Calculated properties

[r2SCAN+rVV10 shifted to the HSE06 gap] Cs2TlYBr6 in P2_1/c, #14: long-wavelength refractive index = 1.82, high-frequency dielectric constant ε∞ = 3.32, real refractive index (589 nm) = 1.87, Δn (long-wavelength limit) = 0.018, birefringence at a wavelength of 589 nm = 0.020, νd = 24
[r2SCAN shifted to the HSE06 gap] HoBe3As3 in R-3, #148: long-wavelength refractive index = 3.35, high-frequency dielectric constant ε∞ = 11.2, real refractive index (589 nm) = 4.29, Δn (long-wavelength limit) = 0.332, birefringence at a wavelength of 589 nm = 0.657, absorption threshold for vertical transitions at α = 1 μm⁻¹ = 1.63 eV